DFT results

[r²SCAN+D3(BJ)-ATM] Ti₄RhPd(110) [P4/mmm], 8.6 Å film: work function φ = 4.16 eV